Simulation summary

With LDA on r2SCAN+rVV10 geometries, we obtain for a substrate-free film of 7 cation planes cut parallel to (100) from a halite-type MgO crystal (Fm-3m) (3×3 cell, bare, doped with 1 Zn for Mg per 79 Å² cell, dopants in the outermost cation layer) (remark: not checked against measurements) a solution energy (taking up wurtzite ZnO and giving off rock-salt MgO) of -0.020 eV per Zn and a doping-induced change in the vacuum level difference (dopant-side surface minus opposite surface) of 0.08 eV.
With r2SCAN+rVV10, we obtain for a free-standing (110)-cut membrane of rutile-structured TiO2 (P42/mnm) comprising 6 cationic layers (2×1 cell, bare, doped with 1 Zn for Ti and 1 O vacancy per 38 Å² cell, dopants in the outermost cation layer) (remark: not checked against measurements) a solution energy (taking up wurtzite ZnO and giving off rutile TiO2) of 1.250 eV per Zn and a doping-induced change in the vacuum level difference (dopant-side surface minus opposite surface) of -0.37 eV.